Simulation summary

Within r2SCAN+rVV10, an interfacial Si dangling bond with two Si and one O neighbours at SiO₂ on Si₀.₇₅Ge₀.₂₅(001) coherently strained to Si (0.7 Å into the Si0.75Ge0.25 from interface 2, total charge 0, reaction: Si-H + H′2 → Si-H′ + HH′) (remark: one path at one site in one model; the same calculation in HSE06 missed its lab check) is found to have an initial-state energy E_IS referenced to the isolated neutral passivated dangling bond and H₂(g) of 0.63 eV and a transition-state energy relative to the isolated neutral passivated site and gas-phase H₂ of 2.10 eV.